Simulation summary

Calculations on tetragonal LaPtGaN (#129) with HSE06 hybrid DFT yield an E_f of -1.10 eV atom⁻¹.
With DFT-LDA, we obtain for orthorhombic ordered Ge0.25Si0.75O2 (#47) a calculated Eg (direct) of 4.042 eV.
Calculations on tetragonal Cs2MoF5 (#123) with PET-OMat-S (machine-learned potential) (remark: not the ground state; without LO-TO splitting) yield a top zone-centre optical mode of 499 cm⁻¹.
Calculations on monoclinic TiNb5 (#12) with DFT (PBEsol) yield a D(E) averaged from about 0.2 eV below to about 0.2 eV above EF of 1.536 states/eV per atom, a Voigt–Reuss–Hill shear modulus of 30.25 GPa, a Hill-averaged Young's modulus of 85.63 GPa, a Poisson's ratio from the Hill-averaged bulk and shear moduli of 0.415, a speed of sound (longitudinal, polycrystalline) of 5.056 km s⁻¹ and a vt (polycrystal) of 1.923 km s⁻¹.
With r2SCAN meta-GGA, we obtain for tetragonal MgIrZn2 (#139) (remark: without LO-TO splitting) a top zone-centre optical mode of 304 cm⁻¹.
With Stillinger-Weber (force field), we obtain for CdHgZn2Te2Se2 (P2) a vt (polycrystal) of 1.977 km s⁻¹ and a θD from elastic constants of 216.8 K.
Calculations on cubic CrO2 (chromium(IV) oxide) (#225) (keeping the WO2 lattice) with r2SCAN meta-GGA yield a maximum local spin moment of 2.293 Bohr magnetons.
Calculations on hexagonal CoCN2 (cobalt cyanamide) (#194) (-3% biaxial strain in (0001), no Poisson relaxation) with r2SCAN meta-GGA yield an average nearest-neighbor distance of 1.416 Å, a minimum distance from Co to its nearest neighbors of 1.980 Å and a longest Co–neighbour distance in the first coordination sphere of 1.980 Å.